DFT results

Formula & Symmetry & Theory & Result \\
\hline
LuO$_{6}$OsSr$_{2}$ & No. 14 & HSE & calculated direct gap E$_{g}$^dir 2.36 eV \\
K2TeS4 & C2/m & HSE & calculated direct gap E$_{g}$^dir 2.45 eV; calculated SOC-corrected band gap 2.35 eV \\